Calculated properties

Crystal  Space group  expt.  Theory  Remark  E<sub>f</sub> [eV atom⁻¹]
ScPt<sub>2</sub>Ge  No. 63  -  DFT-HSE06  -  -1.17
ScTiSnN  No. 186  -  GAM  doubtful: it includes the strain energy of another functional's geometry  -0.80
Zr2V2Cu3AgGa8  Fmm2  -  r2SCAN+D3(BJ)-ATM  doubtful: it includes the strain energy of another functional's geometry  -0.19
HfZr<sub>2</sub>Rh<sub>3</sub>  No. 71  -  PET-OMAD-S (machine-learned potential)  -  -0.85
SnPt3S8  P2/m  -  PET-MAD-S 1.6 (machine-learned potential)  doubtful: it includes the strain energy of another functional's geometry  -0.50
Hf3ZrN3  R3m  -  DFT-r2SCAN  -  -1.64
Y<sub>7</sub>Ni<sub>2</sub>Te<sub>2</sub>  No. 44  -  SOGGA  doubtful: it includes the strain energy of another functional's geometry  -0.67
Ta3V3Co10  Imm2  -  DFT-PBEsol  -  -0.19
MnRh<sub>5</sub>In<sub>4</sub>  No. 123  -  DFT-r2SCAN  -  -0.52
Nb<sub>4</sub>RuRhAl<sub>6</sub>  No. 164  -  DFT-PBEsol  -  -0.53
La<sub>4</sub>Y<sub>4</sub>Sc  No. 139  -  DFT-PBEsol  -  0.04
ScInSi<sub>2</sub>O<sub>7</sub>  No. 74  -  SevenNet-0 (machine-learned potential)  -  -2.62
Ta<sub>2</sub>CSeS  No. 10  -  r2SCAN+D3(BJ)  -  -1.03
Ni<sub>3</sub>Sn<sub>2</sub>  No. 166  Ni3Sn2 (phase not stated): formation enthalpy = -156 kJ/mol, or -0.324 eV/atom (298 K)  DFT (LDA)  doubtful: it includes the strain energy of another functional's geometry  -0.16
Zr<sub>6</sub>SiSb<sub>2</sub>  No. 189  -  DFT-r2SCAN  -  -0.82
Sb<sub>4</sub>Te<sub>3</sub>SeBr<sub>4</sub>  No. 156  -  DFT-r2SCAN  doubtful: it includes the strain energy of another functional's geometry  -0.47
Ca<sub>3</sub>Mn<sub>2</sub>CoRu<sub>3</sub>P<sub>6</sub>  No. 22  -  PET-OMat-S (machine-learned potential)  -  -0.86
Ta<sub>2</sub>Mo<sub>4</sub>C<sub>5</sub>  No. 1  -  PET-MAD-S 1.6 (machine-learned potential)  -  -0.29
ordered Ni<sub>2</sub>BiSbAs<sub>0.5</sub>P<sub>1.5</sub>  No. 1  -  PET-OMat-S (machine-learned potential)  -  -0.15
Ca<sub>4</sub>MgTe<sub>5</sub>  No. 71  -  DFT-PBEsol  -  -1.47
Ag<sub>2</sub>CdSiS<sub>4</sub>  No. 121  -  DFT-r2SCAN  -  -0.58
Y2Au  Pnma  -  DFT-HSE06  doubtful: it includes the strain energy of another functional's geometry  -0.72
Hf<sub>2</sub>Ti<sub>3</sub>Ge<sub>4</sub>  No. 14  -  DFT-r2SCAN  -  -0.82
HfZr<sub>2</sub>Rh<sub>2</sub>NiAl<sub>3</sub>  No. 38  -  r2SCAN+rVV10  -  -0.84